1. B2 FeSi, -1% biaxial strain in the (110) plane: HSE12s strain energy Es 3.157 meV per atom, ⟨σ∥⟩ (tension positive) -5.274 GPa
2. rhombohedral CaZn3SeTe3 in R3m: r²SCAN cell length a 4.382 Å, c-axis length 43.70 Å, density 4.784 g/cc, mean nearest-neighbour distance 2.621 Å, distance from tellurium to the closest atom in its first coordination shell 2.645 Å, longest Te bond length in the first coordination shell 2.682 Å
3. monoclinic SbSeCl in C2/m, +2% biaxial strain in the (100) plane: r2SCAN+rVV10 calculated energy gap 0.98 eV
4. rhombohedral Sc2TeS in R3m: HSE (remark: without LO-TO splitting) maximum zone-center phonon frequency (no LO-TO splitting) 339 1/cm
5. orthorhombic MoIrGeSi in Cmmm: DFT-LDA density of electronic states g(E) within roughly 0.2 eV on either side of the Fermi level 0.555 states/eV per atom
6. tetragonal CsLiZnTe2 in I-4m2: DFT-LDA (remark: doubtful: it includes the strain energy of another functional's geometry) formation energy -0.88 eV atom⁻¹
7. trigonal CMo2 in P-3m1: r²SCAN average volume per atom 12.5 Å3/atom
8. monoclinic BaAg2SiSeS3 in Cm: GGA-PBEsol average volume per atom 22.9 Å3/atom